When C on Si's site near the interface of nitrided SiO2 on 4H-SiC(11-20) (distance to interface 2: 6.8 Å, within 4H-SiC, site coordination: 4 C) is calculated with HISS (remark: one site in one model; shallow levels aren't counted), the lowest-energy charge state throughout the 4H-SiC gap is 0.00 e.